Simulation summary

## orthorhombic SnSi2O6 (C222, No. 21)
WC results
calculated minimum direct energy gap: 3.328 eV

## Ti2C (R-3m), -1.5% biaxial strain in the (10-10) plane
DFT (PBE) results
DOS within ~0.2 eV of EF: 0.588 states/eV per atom
average Fermi velocity: 3.026 10⁵ m/s
elastic strain energy: 5.226 meV atom⁻¹
average in-plane normal stress (+ tensile, − compressive): -4.470 GPa